Calculated properties

Q: What does PBEsol give for Cd5OTe4 (I-4m2)?
A: The softest optical mode frequency at q = 0 (negative if unstable) is 21.29 cm-1.

Q: What does MACE-MPA-0 (machine-learned potential) give for Pb2ZnRh4Fe (P4/mmm)?
A: The polycrystalline shear modulus in the Voigt-Reuss-Hill approximation is 34.17 GPa, the aggregate Young's modulus Y (VRH) is 95.30 GPa, the C11 is 196.3 GPa, the C12 is 104.8 GPa, the C13 is 146.7 GPa and the C33 is 168.2 GPa.

Q: What does LDA give for 4Hb-tantalum disulfide (ε_[1-100] = +1.5%, uniaxial)?
A: The near-Fermi-level density of states (DOS, window half-width ≈ 0.4 eV) is 0.535 states/eV per atom.

Task: estimate the HSE06 result for NiCo2Mo3Si3 (P3m1).
Answer: near-Fermi-level density of states (DOS, window half-width ≈ 0.2 eV) 0.434 states/eV per atom